First-principles data

Crystal; Symmetry; Method; Result; lab value
Ta2VSe2S4; Cm; r2SCAN+rVV10; "hole eff. mass (a direction) 3.1 m_e; mh* (∥ b) 4.1 m_e; effective hole mass along the ab-plane normal 45 m_e"; -
iron(III) hydrogen pyrophosphate (FeHP2O7); P21/c; r2SCAN+U shifted to the HSE06 gap; "optical absorption edge at 1 μm⁻¹ (direct transitions only) 4.07 eV; theoretical onset energy in excess of the band gap Eg 0.00 eV; optical absorption edge at 10 μm⁻¹ (direct transitions only) 4.32 eV; coefficient of direct absorption for 589 nm light 0.00 per μm; limiting efficiency of a 0.5-micrometre-thick solar cell based on the direct absorption spectrum 0.0 %"; -
K3LaNp2Te6; C2/m; r2SCAN+rVV10 shifted to the HSE06 gap; "refractive index n (λ → ∞) 2.47; electronic dielectric constant 6.09; real part of the complex refractive index at 589 nm 2.98; birefringence Δn at long wavelengths 0.280; Δn(589 nm) 0.834; optical absorption edge at 1 μm⁻¹ (direct transitions only) 1.98 eV"; -
CrO2Cl2; P21; r2SCAN + SOC; r²SCAN energy gap with spin-orbit interaction 2.46 eV; -
Mg8RuAu2; Immm; DFT-r2SCAN; "nearest-neighbour Mg–Au distance 2.78 Å; nearest-neighbour Mg–Ru distance 2.80 Å"; -
Zn(H2PO2)2·H2O; P21/c; DFT-r2SCAN; "elastic stiffness C44 16.6 GPa; elastic stiffness C55 16.4 GPa; elastic stiffness C66 19.8 GPa; elastic stiffness C15 -1.5 GPa; elastic stiffness C25 -0.6 GPa; elastic stiffness C35 -9.4 GPa"; -
SrPt2InSb; P21/m; DFT-r2SCAN; "EFG tensor eigenvalue Vzz for Sr 2.62 ×10²¹ V/m²; EFG asymmetry parameter η at the Sr site 0.72; abs(CQ) for Sr 19.3 MHz; frequency of the uppermost Sr NQR line 3.08 MHz; EFG tensor eigenvalue Vzz for In -1.34 ×10²¹ V/m²; EFG asymmetry parameter η at the In site 0.89"; -
GdCo3Ga2; P6/mmm; DFT-r2SCAN; Ga local moment 0.04 μB; -
C20H10Cl2N2O2; P-1; r2SCAN+rVV10; "EFG tensor eigenvalue Vzz for O -15.4 ×10²¹ V/m²; EFG asymmetry parameter η at the O site 0.24; abs(CQ) for O 9.56 MHz; frequency of the uppermost O NQR line 2.84 MHz; EFG tensor eigenvalue Vzz for N -6.38 ×10²¹ V/m²; EFG asymmetry parameter η at the N site 0.38"; -
La2NiIr; Amm2; DFT-r2SCAN; "unscreened Drude plasma frequency ħω_p 4.47 eV; minimum Drude plasma frequency over polarization directions 3.74 eV; lowest plasmon frequency 10.47 eV; opaque-surface solar absorptance α_sol 42 %; daylight transmission at 10 nm thickness 19 %; spectral width of the indefinite-permittivity range 0.00 eV"; -
tetragonal γ-lithium aluminum oxide; -; DFT-r2SCAN; "shear modulus of elasticity 54.7 GPa; modulus of elasticity 139 GPa; Poisson's ratio 0.27; mass per unit volume 2.63 g cm⁻³; bulk modulus B 100 GPa; universal elastic anisotropy index 0.32"; density 2.61 g/cm³ (γ, theoretical (X-ray) density, from crystallographic data)
Li4Pd3PtO8; C2/m; DFT-r2SCAN; "mean net atomic charge of Li from Bader analysis 0.91 e; mean net atomic charge of Pd from Bader analysis 1.04 e; mean net atomic charge of Pt from Bader analysis 1.55 e; mean net atomic charge of O from Bader analysis -1.04 e"; -
PtAuAl4; P4/mmm; DFT-r2SCAN; "CIELAB lightness L* 92; color coordinate a* -12; b* value 50; chroma in the CIE L*a*b* colour space 52"; -
Na2Ca2IrO6; C2/m; DFT-r2SCAN; formation enthalpy -1.98 eV per atom; -
C9H12N6O5; P-1; DFT-r2SCAN; r²SCAN energy gap without spin-orbit interaction 2.04 eV; -
CaAgAl; P-62m; DFT-r2SCAN; "average Bader volume per Ca atom 14.5 Å³; average Bader volume per Ag atom 31.4 Å³; average Bader volume per Al atom 20.6 Å³"; -
Ca8P5; Amm2; r2SCAN+rVV10; "mean net atomic charge of Ca from Bader analysis 1.36 e; mean net atomic charge of P from Bader analysis -2.18 e"; -
TlSeO3; P21/c; DFT-r2SCAN; "electron effective mass mn* (density of states) 1.8 m_e; NC (300 K) 6e+19 cm⁻³; energy distance from the lowest conduction band to the next 0.00 eV; effective mass of holes 1.7 m_e; density-of-states mass md* for holes 2.0 m_e; effective density of states at the valence band edge at 300 K 7.4e+19 cm⁻³"; -
Y12Ni5Sn; Immm; DFT-r2SCAN; "interband imaginary permittivity ε″ at 0.5 eV 52; interband imaginary permittivity ε″ at 0.75 eV 38; interband imaginary permittivity ε″ at 1 eV 41; interband imaginary permittivity ε″ at 1.25 eV 27; interband imaginary permittivity ε″ at 1.5 eV 23; interband imaginary permittivity ε″ at 2 eV 17"; -
Y2Pd4CuAs3; P-4m2; DFT-r2SCAN; "Y 4d contribution to N(EF) in states per eV per Y atom 0.55; Pd 4d contribution to N(EF) in states per eV per Pd atom 0.28; Cu 3d contribution to N(EF) in states per eV per Cu atom 0.13; As 4s contribution to N(EF) in states per eV per As atom 0.039; As 4p contribution to N(EF) in states per eV per As atom 0.35"; -
ordered Ba2NBr0.5Cl0.5; R-3m; DFT-r2SCAN; r²SCAN energy gap without spin-orbit interaction 1.24 eV; -
Y4Ni2InSi4; C2/m; DFT-r2SCAN; "abs(CQ) for In 163 MHz; frequency of the uppermost In NQR line 26.5 MHz"; -
Hf3Zr3IrBi2; P-62m; DFT-r2SCAN; "elastic stiffness C11 200 GPa; elastic stiffness C12 94.7 GPa; elastic stiffness C13 79.8 GPa; elastic stiffness C33 183 GPa; elastic stiffness C44 81.4 GPa"; -
TiWNi6; P-6m2; DFT-r2SCAN; incompressibility 242 GPa; -